[r²SCAN] MnP-type nickel monosilicide (Pnma), oxygen interstitial: binding energy of an extra oxygen atom to the host lattice = 0.04 eV, partial atomic volume of a single added O atom = 10.8 Å3, O-induced change in net cell magnetic moment (one atom added) = 0.00 μB
[r²SCAN] magnesium heptaboride (MgB7) (Imma), oxygen interstitial: binding energy of an extra oxygen atom to the host lattice = 3.99 eV, partial atomic volume of a single added O atom = 8.3 Å3, O-induced change in net cell magnetic moment (one atom added) = 0.00 μB
[GGA-PBEsol] Co1 Ni1 Si4 (P4/mmm), oxygen interstitial: binding energy of an extra oxygen atom to the host lattice = 0.85 eV, partial atomic volume of a single added O atom = 11.9 Å3, O-induced change in net cell magnetic moment (one atom added) = 0.00 μB
[r2SCAN+U] Fe17 O18 (P-1), oxygen interstitial: binding energy of an extra oxygen atom to the host lattice = -0.27 eV, partial atomic volume of a single added O atom = 20.9 Å3, O-induced change in net cell magnetic moment (one atom added) = 2 μB, unsigned volume change induced by one extra oxygen atom = 20.87 Å3
[r2SCAN+rVV10] Be1 Hg2 Te3 (Cmc2_1), oxygen interstitial: binding energy of an extra oxygen atom to the host lattice = 1.60 eV, partial atomic volume of a single added O atom = 15.5 Å3, O-induced change in net cell magnetic moment (one atom added) = 0.00 μB
[r2SCAN+rVV10] Se1 Te1 Zn2 (P-4m2), oxygen interstitial: binding energy of an extra oxygen atom to the host lattice = 0.32 eV, partial atomic volume of a single added O atom = 8.7 Å3, O-induced change in net cell magnetic moment (one atom added) = 0.00 μB
[GGA-PBEsol] C3 Ga2 Zr5 (R-3m), oxygen interstitial: binding energy of an extra oxygen atom to the host lattice = 3.59 eV, partial atomic volume of a single added O atom = 6.6 Å3, O-induced change in net cell magnetic moment (one atom added) = 0.00 μB
[r²SCAN] V2C (Pbcn), interstitial O: binding energy of an extra oxygen atom to the host lattice = 3.14 eV, partial atomic volume of a single added O atom = 3.5 Å3, O-induced change in net cell magnetic moment (one atom added) = 0.00 μB
[r²SCAN] Ge1 Si1 Ti1 (C2/c), oxygen interstitial: binding energy of an extra oxygen atom to the host lattice = 1.36 eV, partial atomic volume of a single added O atom = 8.9 Å3, O-induced change in net cell magnetic moment (one atom added) = 0.00 μB
[r²SCAN] LaPd2Al10 (Fmmm), interstitial O: binding energy of an extra oxygen atom to the host lattice = 4.04 eV, partial atomic volume of a single added O atom = 1.2 Å3, O-induced change in net cell magnetic moment (one atom added) = 0.00 μB
[r²SCAN] Pt13B2 (P-1), interstitial O: binding energy of an extra oxygen atom to the host lattice = -0.73 eV, partial atomic volume of a single added O atom = 10.3 Å3, O-induced change in net cell magnetic moment (one atom added) = 0.00 μB
[r²SCAN] Ca2 O8 Zr3 (C2/m), oxygen interstitial: binding energy of an extra oxygen atom to the host lattice = -0.69 eV, partial atomic volume of a single added O atom = 3.6 Å3, O-induced change in net cell magnetic moment (one atom added) = 0.00 μB
[r²SCAN] Mn1 Ni15 Zn4 (P4/mmm), oxygen interstitial: binding energy of an extra oxygen atom to the host lattice = 0.60 eV, partial atomic volume of a single added O atom = 9.3 Å3, O-induced change in net cell magnetic moment (one atom added) = -0.70 μB
[r²SCAN] C5 Nb2 Ta4 (C2/m), oxygen interstitial: binding energy of an extra oxygen atom to the host lattice = 2.83 eV, partial atomic volume of a single added O atom = 2.7 Å3, O-induced change in net cell magnetic moment (one atom added) = 0.00 μB
[r2SCAN+rVV10] Cd1 Mg3 Te4 (P-4m2), oxygen interstitial: binding energy of an extra oxygen atom to the host lattice = 1.31 eV, partial atomic volume of a single added O atom = 3.1 Å3, O-induced change in net cell magnetic moment (one atom added) = 0.00 μB
[r²SCAN] Ru2 Sc3 Zn1 (P4/mmm), oxygen interstitial: binding energy of an extra oxygen atom to the host lattice = 4.04 eV, partial atomic volume of a single added O atom = 2.7 Å3, O-induced change in net cell magnetic moment (one atom added) = 0.00 μB